formula & system & theory & remark & result \\
\hline
GaN(0001) covered with ¾ Cl per top-layer Ga & one impact of a neutral 35 eV Ar atom, incident along the surface normal, impact point 0.1 Å from the centre of the widest gap among the topmost atoms, path 0.89 Å from Ga at 0.1 Å below the top and 0.96 Å from N at 0.7 Å below the top, substrate at 0 K & r2SCAN+rVV10 on r2SCAN geometries & not checked against measurements; a longer run might end differently; one trajectory, not a mean; too near zero to tell its sign & residual energy change ΔE (relaxed slab and departed species at rest minus unperturbed slab and free projectile) 0.01 eV \\
α-cristobalite SiO2(101) with 4.9 single silanols per nm², after adding 4.9 HCl per nm² & one impact of a neutral 50 eV Ar atom, incident along the normal, aimed at a point 0.1 Å from the highest Si atom, on a line that passes 1.42 Å from Cl 2.3 Å above the top and 0.07 Å from H 0.8 Å above the top, slab at 0 K & r2SCAN+rVV10 on r2SCAN geometries & not checked against measurements; a longer run might end differently; one trajectory, not a mean & lasting ΔE: relaxed slab with Ar and whatever it lost, at rest, minus pristine slab and free Ar 5.26 eV \\
(2×1)-reconstructed silicon (100) surface with one fluorine atom bonded to each dimer atom & one impact of a neutral 5 eV F atom, impinging along the normal, aimed 0.1 Å from the highest Si, with the line 0.59 Å from an F atom 1.5 Å over the top and 0.10 Å from an Si atom in the top level, surface at 0 K & RPBE on r2SCAN geometries & not checked against measurements; one trajectory, not a mean & lasting ΔE: relaxed slab with F and whatever it lost, at rest, minus pristine slab and free F -3.40 eV \\
pristine monoclinic HfO2(-111) & one impact of a neutral 25 eV Br atom, normal incidence, impact line 0.80 Å from an O atom 1.2 Å below the top and 1.59 Å from a Hf atom 1.2 Å below the top, slab at 0 K & DFT (r2SCAN) & not checked against measurements; one trajectory, not a mean & lasting ΔE: relaxed slab with Br and whatever it lost, at rest, minus pristine slab and free Br -0.85 eV \\
4H-SiC(0001) with one H on each top Si atom & one impact of a neutral 25 eV Ar atom, impinging along the normal, aimed 0.1 Å from the highest Si, with the line 0.10 Å from an H atom 1.5 Å over the top and 0.10 Å from an Si atom in the top level, surface at 0 K & r2SCAN+rVV10 on r2SCAN geometries & not checked against measurements; one trajectory, not a mean & residual energy change ΔE (relaxed slab and departed species at rest minus unperturbed slab and free projectile) 3.94 eV \\
molybdenum (110) with 0.5 monolayer of adsorbed oxygen in threefold hollow sites, forming a (2×1) superstructure & one impact of a neutral 25 eV Ar atom, incident normally, aim point 0.1 Å from the uppermost atom, O, path passing O 1.1 Å above the top at 0.10 Å and Mo at the top at 1.65 Å, slab at 0 K & RPBE on r2SCAN geometries & not checked against measurements; one trajectory, not a mean & residual energy change ΔE (relaxed slab and departed species at rest minus unperturbed slab and free projectile) 0.38 eV \\
pristine amorphous Al2O3 surface & one impact of a neutral 35 eV Ar atom, incident along the surface normal, impact point 0.1 Å from the centre of the widest gap among the topmost atoms, path 0.60 Å from O at 1.6 Å below the top and 1.78 Å from Al at 1.7 Å below the top, substrate at 0 K & PBEsol on r2SCAN geometries & not checked against measurements; one trajectory, not a mean; a learned potential made the glass & residual energy change ΔE (relaxed slab and departed species at rest minus unperturbed slab and free projectile) 1.75 eV \\